With r²SCAN and HSE06, we obtain for rhombohedral La₂MgRuO₆ (R3̄) a frequency of the most intense IR-active phonon of 361 1/cm, an intensity of the strongest IR band of 2193 km/mol, a total infrared intensity of 9400 km/mol and a largest ωLO among the polar modes of 708 1/cm.
Calculations on beta-cobaltous sulfate with r²SCAN+U and HSE06 yield a frequency of the most intense IR-active phonon of 1098 1/cm, an intensity of the strongest IR band of 952 km/mol, a total infrared intensity of 4171 km/mol and a largest ωLO among the polar modes of 1246 1/cm.
Calculations on orthorhombic BiCuS₂ (Pnma) with r²SCAN+rVV10 and r²SCAN yield a frequency of the most intense IR-active phonon of 189 1/cm, an intensity of the strongest IR band of 625 km/mol, a total infrared intensity of 1307 km/mol and a largest ωLO among the polar modes of 329 1/cm.
Calculations on orthorhombic TlAlSiO₄ (Pnma) with r2SCAN yield a frequency of the most intense IR-active phonon of 908 1/cm, an intensity of the strongest IR band of 926 km/mol, a total infrared intensity of 4929 km/mol and a largest ωLO among the polar modes of 1196 1/cm.
Calculations on cubic Ba₂FeSbO₆ (Fm3̄m) with r²SCAN+U and HSE06 yield a frequency of the most intense IR-active phonon of 230 1/cm, an intensity of the strongest IR band of 5257 km/mol, a total infrared intensity of 10211 km/mol and a largest ωLO among the polar modes of 679 1/cm.
With r²SCAN+U and PBEsol+U, we obtain for quadruple perovskite DyCu3Fe4O12 (Im-3) a frequency of the most intense IR-active phonon of 499 1/cm, an intensity of the strongest IR band of 11675 km/mol, a total infrared intensity of 19374 km/mol and a largest ωLO among the polar modes of 612 1/cm.
With r²SCAN+rVV10 and r²SCAN, we obtain for SrYCuTe2Se (Cmcm) a frequency of the most intense IR-active phonon of 147 1/cm, an intensity of the strongest IR band of 309 km/mol, a total infrared intensity of 1284 km/mol and a largest ωLO among the polar modes of 214 1/cm.
Calculations on ZnCrTi(PO4)3 (R3c) with r²SCAN+U and HSE06 yield a frequency of the most intense IR-active phonon of 985 1/cm, an intensity of the strongest IR band of 3864 km/mol, a total infrared intensity of 21052 km/mol and a largest ωLO among the polar modes of 1287 1/cm.
Calculations on orthorhombic NaY(CO₃)F₂ (Pnma) with r2SCAN yield a frequency of the most intense IR-active phonon of 1546 1/cm, an intensity of the strongest IR band of 1683 km/mol, a total infrared intensity of 4523 km/mol and a largest ωLO among the polar modes of 1653 1/cm.
Calculations on tetragonal KMnSb (P4/nmm) with r²SCAN+rVV10 and HSE06 yield a frequency of the most intense IR-active phonon of 173 1/cm, an intensity of the strongest IR band of 214 km/mol, a total infrared intensity of 316 km/mol and a largest ωLO among the polar modes of 202 1/cm.
With r2SCAN, we obtain for alpha-dysprosium sesquisulfide a frequency of the most intense IR-active phonon of 205 1/cm, an intensity of the strongest IR band of 598 km/mol, a total infrared intensity of 2451 km/mol and a largest ωLO among the polar modes of 345 1/cm.
With r2SCAN, we obtain for orthorhombic Mg₃HgO₄ (Cmmm) a frequency of the most intense IR-active phonon of 249 1/cm, an intensity of the strongest IR band of 1074 km/mol, a total infrared intensity of 5418 km/mol and a largest ωLO among the polar modes of 639 1/cm.
With r²SCAN and HSE06, we obtain for BaGd2PdO5 (P4/mbm) a frequency of the most intense IR-active phonon of 585 1/cm, an intensity of the strongest IR band of 1500 km/mol, a total infrared intensity of 7183 km/mol and a largest ωLO among the polar modes of 707 1/cm.
Calculations on orthorhombic RbVSe₂ (Fddd) with r²SCAN+rVV10 and HSE06 yield a frequency of the most intense IR-active phonon of 292 1/cm, an intensity of the strongest IR band of 107 km/mol, a total infrared intensity of 387 km/mol and a largest ωLO among the polar modes of 345 1/cm.
With r2SCAN, we obtain for cubic InGa₇As₈ (F4̄3m) a frequency of the most intense IR-active phonon of 259 1/cm, an intensity of the strongest IR band of 2924 km/mol, a total infrared intensity of 3111 km/mol and a largest ωLO among the polar modes of 280 1/cm.
With r2SCAN, we obtain for hexagonal ScGaO₃ (P6₃/mmc) a frequency of the most intense IR-active phonon of 347 1/cm, an intensity of the strongest IR band of 2461 km/mol, a total infrared intensity of 4396 km/mol and a largest ωLO among the polar modes of 720 1/cm.